Computed values

1. Ba2 Cu1 O3 [Immm, no. 71]: r2SCAN+U magnetization M 0.0 μB/atom
2. B2 Fe1 Mn2 [Cmmm, no. 65]: r²SCAN magnetization M 1.3 μB/atom
3. As10 B1 Be2 Ga5 Si2 [I$\bar{4}$, no. 82]: r²SCAN magnetization M 0.0 μB/atom
4. In2 Pt1 Sr1 [Cmcm, no. 63]: r²SCAN magnetization M 0.0 μB/atom
5. Ca2 Hf3 Mg2 O12 Zr1 [P4$_{1}$, no. 76]: r²SCAN magnetization M 0.0 μB/atom
6. Sc2B2O [Amm2]: r²SCAN (remark: the magnetic order is undecided) magnetization M 0.1 μB/atom
7. C1 Nb2 P1 [P6$_{3}$/mmc, no. 194]: r²SCAN magnetization M 0.0 μB/atom
8. Cu2 Te6 Ti1 Tl2 Zr1 [C2/m, no. 12]: r²SCAN (remark: the magnetic order is undecided) magnetization M 0.0 μB/atom
9. Mg2 N1 Sc6 [Fm$\bar{3}$m, no. 225]: r²SCAN magnetization M 0.0 μB/atom
10. C10 Pa4 Y3 [I4/mmm, no. 139]: r²SCAN magnetization M 0.0 μB/atom
11. Bi3 Na1 Sc6 [P4mm, no. 99]: r2SCAN+rVV10 (remark: the magnetic order is undecided) magnetization M 0.0 μB/atom
12. L12 Cu$_{3}$Al [Pm$\bar{3}$m, no. 221]: r²SCAN magnetization M 0.0 μB/atom
13. Ru1 V2 W2 [I4/mmm, no. 139]: r²SCAN magnetization M 0.0 μB/atom
14. Ir1 Th2 Zr2 [I4/mmm, no. 139]: r²SCAN magnetization M 0.0 μB/atom
15. HfTa5Ni6Al6 [Cm]: r²SCAN (remark: the magnetic order is undecided) magnetization M 0.0 μB/atom
16. F1 N3 Ta2 [P2$_{1}$, no. 4]: r²SCAN magnetization M 0.0 μB/atom